Simulation summary

rock-salt ZrN (Fm-3m), Pd on Zr's site next to a vacancy of Zr, in the lowest form on its migration path by RPBE (remark: a rival form or path lies close; not checked against measurements) -> Ω_rel 1.1 Å3
O diffusion along the coincidence interface of Mo(110) with Si-terminated 3C-SiC(111), matched at 6:5 surface cells, rotated by 19.5°, SiC strained by 2.3% and 0.2% by DFT-PBEsol (remark: the same calculation in r2SCAN missed its lab check; an idealized interface) -> energy difference between substitutional O and the most stable state of O there 0.36 eV, energy of interstitial O above the most favourable O configuration there 0.00 eV
pristine Au(111), ordered monolayer of the phosphonic acid C6H6F9O3P (R-PO(OH)2 → RPO3H* + ½ H2, R = 1H,1H,2H,2H-perfluorohexyl), areal density 2.29 nm⁻², 1-molecule supercell by BEEF-vdW on rev-vdW-DF2 geometries (remark: not checked against measurements; without the herringbone reconstruction) -> energy change per molecule on reaction of the gas with the uncoated surface (negative if energy is released) -0.47 eV, work function of the bare surface 5.38 eV
Ga3AlP4 (P-43m), interstitial C, an ordered alloy by DFT-HSE06 (remark: a lower state may be missing; a charge may not be stable; this method missed its lab check) -> upper limit of the stable charge-state range 2 e
amorphous HfO2 initially with 6.7 OH per nm², after 6.7 per nm² of the OH were replaced with Br, recoil ejection of HfBr3 from the surface, whole-group outward normal kick of HfBr3 (shared ligands counted), surface bonds 2 Hf-O + 1 Br-Hf, Hf depth 2.07 Å below the highest atom, 1.19 nm² cell at 0 K by DFT-r2SCAN (remark: a learned potential made the glass) -> avg. Bader charge (bonded O neighbors, pre-kick) -1.31 e
amorphous GaZnO_x (Ga/Zn = 1/2), O atom (of a hydroxyl; neighbours Zn at 1.97 Å (which has 4 O), Zn at 2.07 Å (4 O), Zn at 2.08 Å (4 O); H at 0.973 Å; 0.97 Å from the defect) at interstitial H (charge +1; as a hydroxyl; nearest metals Zn at 2.5 Å, Zn at 2.5 Å, Zn at 2.5 Å, Zn at 2.8 Å and Zn at 2.8 Å) by HSE06 ΔSCF on r2SCAN geometries (remark: a learned potential made the glass; without the cell's charged background, about 0.2 eV higher per unit of positive charge) -> ΔBE(O 1s) relative to the O mean in the defect-free film 2.37 eV
monoclinic gallium(III) oxide, Li–Ti complex (Li_Ga–Ti_Ga), charge +1, spin 1, on the Ga site with 4 O at a mean 1.84 Å and the Ga site with 6 O at a mean 2.00 Å, about C1 symmetry, nucleus: Li with 4 O at 1.84 to 1.95 Å, part of the defect, 1.93 Å from the atom with the most spin by r2SCAN on HSE06 geometries -> ⁷Li isotropic hyperfine coupling constant -2.71 MHz, ⁷Li dipolar hyperfine coupling T (A∥ = a_iso + 2T) -1.06 MHz, ⁷Li quadrupole coupling constant (QCC) 0.15 MHz, integrated spin magnetization in the atom's Voronoi volume -0.007 electrons
Al(CH3)3 adsorbed on Al/Ru-terminated RuAl(110) by optB88-vdW//rev-vdW-DF2 (remark: the same calculation in rev-vdW-DF2 missed its lab check) -> Ead (negative = bound) -1.77 eV, E_f [reference phases: Al(s), CH4(g), H2(g)] 0.05 eV